| Crystal | System | Theory | Remark | Electrons lost per unit area by the B (Bader analysis, negative if gained) [e/nm²] |
|---|---|---|---|---|
| the bcc Mo(110) / 7.1 B atoms per nm² / bcc Mo(110) junction | listed from the bottom up, close-packed rows parallel | DFT (r2SCAN) | an idealized interface | -5.0 |